formula; space group; theory; result
Ca3YRhO6; R-3c, #167; r2SCAN; highest polar LO phonon frequency 638 1/cm
Zr4Ni2N; Fd-3m, #227; r2SCAN; "high-frequency edge of the phonon DOS 522 1/cm; mean phonon frequency 206 1/cm; Debye temperature ΘD based on the mean phonon frequency ⟨ω⟩ 395 K; widest phononic band gap 180 1/cm; ZPE 38.3 meV/atom; specific heat at constant volume at 298 K 0.318 J/(g K)"
BiB2O4(OH); P3_1, #144; r2SCAN; "longitudinal e_max 2.72 C m⁻²; largest longitudinal piezoelectric charge coefficient 17.0 pC/N; largest shear piezoelectric strain coefficient 22.0 pC/N; hydrostatic piezoelectric strain coefficient (magnitude) 19.9 pC/N; maximum longitudinal piezoelectric voltage coefficient 78.3 mV m/N; largest squared electromechanical coupling coefficient for thickness vibration 22.9 %"
Ge3SiO8; P3_221, #154; r2SCAN; "mean static relative permittivity εs 5.5; average polar optical phonon (POP) energy 75 meV; ⟨ħω_ph⟩ 57 meV"